DFT results

Task: estimate the HISS result for interstitial hydrogen near the interface of amorphous SiO2 on (-201) β-Ga2O3 (5.9 Å into the amorphous SiO2 from interface 2, bonded to 1 O at charge +1, bonded to 1 Si at charge -1) (remark: one site in one model; shallow levels aren't counted; includes a wider rearrangement of the stack; its depth differs with its charge).
Answer: stable defect charge with Fermi energy at the valence band top of β-Ga2O3 1 e and ground-state charge q at the n-type limit (EF = CBM) of β-Ga2O3 -1 e

Task: estimate the TASK result for a complex of one oxygen vacancy and 2 fluorine atoms near the interface of amorphous Al2O3 with the β-Ga2O3(-201) substrate (0.7 Å into the amorphous Al2O3 from interface 2) (remark: one site in one model; shallow levels aren't counted; includes a wider rearrangement of the stack).
Answer: stable defect charge with Fermi energy at the valence band top of β-Ga2O3 1 e and ground-state charge q at the n-type limit (EF = CBM) of β-Ga2O3 0.00 e